Calculated properties

* monoclinic Bi1 Fe1 O6 Pb2 in #12: HSE06 (remark: not the ground state; doubtful: it includes the strain energy of another functional's geometry) E_f -0.93 eV atom⁻¹
* trigonal Ba1 Be1 H1 P1 in #156: r2SCAN E_f -0.81 eV atom⁻¹
* AgTlS2 in I-42d: LDA E_f -0.22 eV atom⁻¹
* cubic Ag1 Au1 Pd1 Sn1 in #216: BEEF-vdW (remark: doubtful: it includes the strain energy of another functional's geometry) E_f -0.17 eV atom⁻¹
* monoclinic Ru2 V5 in #12: PBEsol E_f -0.31 eV atom⁻¹
* tetragonal Fe4 Ru1 V5 in #123: BLYP (remark: doubtful: it includes the strain energy of another functional's geometry) E_f -0.08 eV atom⁻¹
* orthorhombic Al1 Lu1 Si1 in #63: MACE-MPA-0 (machine-learned potential) E_f -0.60 eV atom⁻¹
* monoclinic ordered Sn0.5Ge0.5S0.5Se1.5 in #8, nanosheet, 1 monolayer: vdW-DF2 (remark: doubtful: it includes the strain energy of another functional's geometry) E_f 0.01 eV atom⁻¹
* rhombohedral ordered ScP0.5As0.5 in #166: MACE-MPA-0 (machine-learned potential) E_f -1.44 eV atom⁻¹
* orthorhombic Bi3 Sr2 in #52: HSE06 (remark: doubtful: it includes the strain energy of another functional's geometry) E_f -0.79 eV atom⁻¹
* tetragonal Sn1 W8 in #139: PET-OMAD-S (machine-learned potential) E_f 0.17 eV atom⁻¹
* tetragonal ordered Cd0.8Zn0.2S in #82: BEEF-vdW E_f -0.72 eV atom⁻¹